Ti<sub>2</sub>MnTe<sub>6</sub> in C2/m, monoclinic, nanosheet, 2 monolayers
functional: r2SCAN+rVV10
calculated VBM–CBM gap: 0.00 eV